Simulation summary

compound & symmetry & case & functional & remark & result \\
\hline
Cl-terminated Si(001)-(2×1) except at the reaction site & - & reaction C2H4(g) → C2H4* (addition to dangling bonds; one C atom bonds to each site) at the two atoms of one dimer (bare Ge and bare Ge), periodic surface cell, 2.36 nm² & r²SCAN+rVV10 & - & interatomic distance of the shorter of the two new C-Ge bonds after the reaction 2.02 Å; C–Ge bond distance in the final state (FS) for the longer of the two new bonds 2.02 Å \\
tetragonal P42/nmc phase of ZrO₂ with 12.5% Ce on cation sites, the dopants filling neighbouring cation planes one after another, planes normal to the polar phase's b axis & - & Zr₂₈Ce₄O₆₄ supercell, zero stress & DFT (LDA) & the same calculation in r2SCAN+rVV10 missed its lab check & energy difference from the polar Pca2_1 phase, E − E(Pca2_1) -14.7 meV per formula unit \\
amorphous MoO₃ surface bearing 4.1 OH groups per square nanometer, a model of the native oxide on Mo metal & - & reaction O-H* + HfI4 → O-HfI3* + HI, 1.46 nm² slab cell, gas phase at 10 Pa & transition-state theory on HSE06-D3(BJ)//r²SCAN+rVV10 & r2SCAN+rVV10 missed its lab check on sticking probabilities; a structure isn't fully relaxed; includes a rearrangement of the surface; one patch of a glass that a learned potential made & log10 of net reaction events per site per second at 150 °C, disregarding competing reactions 4.0; log10 of net reaction events per site per second at 250 °C, disregarding competing reactions 3.9; log10 of net reaction events per site per second at 350 °C, disregarding competing reactions 3.9; log10 of net reaction events per site per second at 450 °C, disregarding competing reactions 3.9 \\
Ag at the Σ11 (113)[1-10] symmetric tilt grain boundary in fcc Ir & - & one solute atom per 0.86 nm² & DFT (r2SCAN) & this method missed its lab check & min E_seg vs. substitutional solute in bulk Ir (E_seg < 0: segregation favored) -0.44 eV \\
monoclinic (P21/c) Hf0.5Zr0.5O2 with La on 12.5% of the cation sites and Nb on 12.5% of the cation sites & - & stress-free, one quasi-random Hf12Zr12La4Nb4O64 cell & HSE06 on r²SCAN+rVV10 geometries & not checked against measurements & calculated bandgap energy (counting any defect levels) 4.37 eV \\
clean GaN(10-10) surface & - & etch step *GaF + HF(g) → *GaF-F + H (on 1 N) (HF splitting its H-F bond; once the site has reacted with 1 HF), supercell cross-section 0.99 nm² & RPBE//r²SCAN+rVV10 & not checked against measurements; other bonds change too & reaction energy from separated reactants to product -1.73 eV \\
SiCl₃CH₃(ads) on CoSi(100) with Co/Si termination & - & - & rev-vdW-DF2 & an adsorbed state has a lower form, perhaps behind a barrier & smallest bond length between Cl of the adsorbate and Co of the surface 2.40 Å; intra-adsorbate C–H bond length 1.10 Å; intra-adsorbate C–Si bond length 1.84 Å; longest Si–Cl bond in the adsorbed species 2.10 Å \\
InGaZnO₄ in a low-density amorphous state at 4.75 g/cm³ & - & Ga atom (bonded to 4 O at 1.83 to 1.87 Å) (the higher in coupling of 2 such), non-defective cell, melt-quench realization 6 & DFT (r2SCAN) & such values missed their lab check; a learned potential made the glass & ⁷¹Ga NMR quadrupolar coupling parameter C_Q 17.2 MHz; EFG tensor asymmetry 0.35 \\
3C-carborundum & F-43m & Nb substitutional on C (Nb_C), q = +1, with off-site relaxation of the niobium atom & DFT-PBEsol & from a small supercell, whose images affect the defect strongly & length of each of the 3 shortest Nb–Si contacts, counting neighbors of Nb and of its unrelaxed position 2.30 Å; Nb–Si stretching force constant for the 3 nearest Si atoms among the neighbors of Nb and of its initial site 16.4 eV/Å²; length of each of the 3 shortest Nb–C contacts, counting neighbors of Nb and of its unrelaxed position 2.34 Å; Nb–C stretching force constant for the 3 nearest C atoms among the neighbors of Nb and of its initial site 5.7 eV/Å²; 4th shortest Nb···Si contact distance among Si atoms adjacent to Nb or to its initial position 2.72 Å; longitudinal spring constant between niobium and its 4th nearest silicon atom among the neighbors of its relaxed and initial positions 4.3 eV/Å² \\
pseudomorphic Al on Pt(110) & - & - & RPBE & the same calculation in r2SCAN+rVV10 missed its lab check on wetting; includes a change of the substrate itself & energy change per atom on transferring metal from its unstrained bulk to monolayer 3 -0.29 eV \\
anatase TiO2 & I41/amd & interstitial H next to interstitial H, charge +2, C2h symmetry, atom: one of the defect's two H, with 1 O as neighbours & DFT (r2SCAN) & - & on-site IFC along the stiffest principal axis (rest of the lattice fixed) 44.7 eV/Å²; on-site IFC (intermediate axis, other atoms fixed) 3.02 eV/Å²; on-site force constant along the softest direction (all other atoms fixed) 2.06 eV/Å²; harmonic ZPE(H) − ZPE(D) 90 meV \\
ZrN & Fm$\bar{3}$m & N-site Ag, chemical-potential range limited by precipitation of the pure elements or by vacancies forming spontaneously, without other compounds as competing phases & PBEsol on r²SCAN geometries & not checked against measurements & solution energy of Ag under Zr-rich conditions, relative to bulk Ag 4.66 eV; solution energy of Ag under N-rich conditions, relative to bulk Ag 7.63 eV \\
H₂O + SiH(OH)₂(NHSiH₃) reaction yielding SiH₃(NH₂) + SiH(OH)₃ in water & - & undissociated solutes at 1 mol L⁻¹ in pure water, no explicit solvent molecules & PBE0-D3(BJ)/SMD//B3LYP-D4 & checked against only a few measurements & reaction free energy at 25 °C -35.0 kJ/mol \\
AlIr & Pm-3m & randomly distributed substitutional Al on Ir sites, 6.1 defects per 100 lattice sites, i.e. 12% of the Ir sublattice, static lattice, directionally averaged & r²SCAN + Kubo-Greenwood on PBEsol geometries & not checked against measurements; over 15% unsure, as the sampled cells differ; the extrapolation to zero broadening is over 20% unsure; spin-orbit coupling, which is left out, would probably raise it & electrical resistivity in the T → 0 limit 96.7 uOhm cm; ratio of residual resistivity ρ0 to defect content 16 μΩ cm per % of sites \\
clean TiN(100) & - & reaction Ru(tmm)(CO)3 → Ru(tmm)(CO)2* + CO* (Ru(tmm)(CO)3 = tricarbonyl(trimethylenemethane)ruthenium) at a full inhibitor layer of trichloro(propyl)silane (bound by Si(nPr)Cl3 → SiC3H7Cl2* + Cl*; 1.7 per nm²), 1.78 nm² slab cell, gas phase at 10 Pa & transition-state theory on optB88-vdW//r²SCAN+rVV10 & not checked against measurements; from a constrained structure, not a true saddle; with estimated vibrations & Arrhenius Ea of the reaction from the adsorbed state at 250 °C 1.54 eV; log10 k_fwd (k_fwd in s⁻¹, adsorbed reactant) at 250 °C -1.8; log10 of the rate constant of the reverse reaction in s⁻¹ at 250 °C 2.2; base-10 logarithm of the per-site forward rate in s⁻¹ at 250 °C, assuming no reverse reaction -5.3 \\
fcc copper & - & Ge–vacancy pair moving on the Cu sublattice, path: the lowest for long-range travel & DFT-PBEsol & a rival form or path lies close; this method missed its lab check & energy barrier to migration with the cell volume changed hydrostatically by -1.5% 0.853 eV; energy barrier to migration with the cell volume changed hydrostatically by +1.5% 0.797 eV; diffusion barrier with -2% equibiaxial strain applied in the (111) plane (most favourable orientation) 0.852 eV; diffusion barrier with +2% equibiaxial strain applied in the (111) plane (most favourable orientation) 0.752 eV; activation energy for migration in the most favorable orientation, uniaxially stressed along [100] to -1% strain 0.799 eV; activation energy for migration in the most favorable orientation, uniaxially stressed along [100] to +1% strain 0.767 eV \\